Formula & Space group & System & measured & Method & Remark & Result \\
\hline
GdAu$_3$Al$_7$ & R$\bar{3}$c, rhombohedral & - & - & PBE+U & - & maximum site-projected spin moment 6.920 μB \\
CuAu-I-type GaAs$_{0.5}$Sb$_{0.5}$ & - & +3% uniaxial strain along [001] & - & LDA & - & strain-induced change in total energy 4.926 meV/atom; applied uniaxial stress (σ > 0 for tension) 2.206 GPa \\
NbTe$_2$ (niobium ditelluride) & - & 2D sheet & - & MACE-MPA-0 (machine-learned potential) & - & mean 2D Young's modulus 58.23 N/m \\
Fe$_2$Co$_2$Ni & R3m, rhombohedral & -3% biaxial strain in the (0001) plane & - & PBE & - & near-Fermi-level density of states (DOS, window half-width ≈ 0.2 eV) 1.050 states/eV per atom; spin polarisation near the Fermi level -31.37 %; maximum site-projected spin moment 2.355 μB; strain-induced change in total energy 28.78 meV/atom; average of the two in-plane principal stresses (tension taken as positive) -13.69 GPa \\
SnBiSbTe$_4$ & - & 2D sheet, +3% uniaxial strain in its plane, at right angles to a shortest lattice vector & - & LDA & - & harmonic mean of the directional hole effective masses 0.377 mₑ \\
BaTiO$_3$ (barium titanate) & Pm$\bar{3}$m, cubic & on the lattice of SrTiO3 & unstrained BaTiO3 (Pm-3m): band gap 3.41 eV (thermal gap from high-temperature equilibrium conductivity (above 600 C), conductivity minimum vs PO2) & MS2 & - & calculated direct band gap 2.357 eV \\
Mg$_4$CaO$_5$ & Immm, orthorhombic & - & - & LDA & - & speed of sound (shear waves, polycrystal) 5.654 km s⁻¹; elastic Debye temperature θ$_D$ 865.7 K \\
GeSiN$_2$O & Cm, monoclinic & -0.5% biaxial strain in the (001) plane & - & PBE & - & strain-induced change in total energy 0.566 meV/atom; average of the two in-plane principal stresses (tension taken as positive) -1.338 GPa \\
Ba$_3$HfSn$_2$O$_9$ & Pmmm, orthorhombic & on the lattice of Ba3HfTi2O9 & - & r2SCAN & - & ⟨d$_{NN}$⟩ 2.193 Å; average of the 5 shortest interatomic distances from the Sn site 2.028 Å \\
ordered In$_{1.5}$Al$_{0.5}$O$_3$ & R3, rhombohedral & +1% biaxial strain in the (10-10) plane & - & LDA & - & strain-induced change in total energy 1.816 meV/atom; average of the two in-plane principal stresses (tension taken as positive) 2.889 GPa \\
Cr$_3$AlN & Pm$\bar{3}$m, cubic & - & - & r2SCAN & - & mean atomic volume 11 Å3/atom \\
ScNbO$_4$ (scandium niobate) & P$\bar{4}$m2, tetragonal & at 4 GPa & - & GLLB-SC & doubtful & conduction-band effective mass 0.94 mₑ \\
Ba$_2$ZnWO$_6$ (barium zinc tungstate) & Fm$\bar{3}$m, cubic & +2.4% uniaxial strain along [110], other dimensions held & - & HSE06@PBE & - & calculated direct band gap 4.888 eV \\
In$_6$SbAs$_2$P$_3$ & P31m, trigonal & -2% biaxial strain in the (0001) plane & - & PBEsol0 & - & calculated direct band gap 1.041 eV \\
Mn$_3$Sn & P6$_3$/mmc, hexagonal & spins alternating (0001) planes & - & LAK & - & calculated bandgap 0.0 eV \\
PbPtHfO$_4$ & I4mm, tetragonal & - & - & HSE06 & - & calculated direct band gap 1.900 eV \\